Computed values

1. orthorhombic Pd$_{6}$AuZn$_{2}$ (Fmmm), (001) surface plane, film thickness 12.0 Å: HSEsol work function 5.01 eV
2. trigonal Nb$_{2}$Ru (P-3m1), (10-10) surface plane, film thickness 11.7 Å: r²SCAN+SOC work function 3.86 eV
3. orthorhombic LaAsS (Pnma), (010) surface plane, film thickness 9.8 Å: HSEsol work function 4.33 eV
4. monoclinic ZrMoTe$_{4}$ (Cm), two-dimensional structure, 2-layer slab: rev-vdW-DF2 work function 5.20 eV
5. Cu2FeSnS4 (I-42m), (100) surface, 13.5 Å film: DFT (r2SCAN) (remark: not the ground state) work function 5.69 eV
6. tetragonal IrRh$_{3}$ (I4/mmm), (100) surface plane, film thickness 5.7 Å: DFT (LDA) work function 5.43 eV
7. orthorhombic YPd$_{2}$Ga (Pnma), (100) surface plane, film thickness 7.3 Å: hybrid DFT (HSE06) work function 4.24 eV
8. SrInP, (100) thin film, ≈7-Å-thick layer, indices in the ordered crystal's lattice basis: WC work function 3.51 eV
9. cubic MgTiZn$_{2}$ (Fm-3m), (110) surface plane, film thickness 8.9 Å: DFT (LDA) work function 4.57 eV
10. tetragonal CaCo$_{2}$B$_{2}$N (I4/mmm), (100) surface plane, film thickness 5.1 Å: hybrid DFT (HSE06) (remark: doubtful) work function 3.78 eV
11. monoclinic Ti$_{2}$RhS$_{4}$ (C2/m), (110) surface plane, film thickness 9.7 Å: DFT (LDA) work function 4.99 eV
12. tetragonal ScGeSe (P4/nmm), (100) surface plane, film thickness 5.5 Å: r²SCAN+rVV10 work function 4.21 eV